OH-terminated amorphous InGaZnO₄ (6.9 OH nm⁻²), Ta atom (in Cl3HOTa; bonded to O and 3 Cl, and to 2 O of the surface) of the adsorbed product of the step O-TaCl4* + H2O → O-TaCl3(OH)* + HCl (earlier: TaCl5 binds at O-H and loses Cl as HCl), at a coverage of 0.86/nm²; r2SCAN+rVV10 (remark: one small patch, and a learned potential made the glass; the surface is metastable, as it has a lower form; the product may have lower forms); Ta-O bond distance 1.89 angstrom; shortest Ta–Cl bond length 2.33 angstrom; d_max(Ta–Cl) 2.47 angstrom; shortest Ta–O bond length to the surface 1.82 angstrom; longest Ta–O bond length to the surface 2.18 angstrom; height above the topmost non-hydrogen atom of the adsorbate-free surface 0.8 angstrom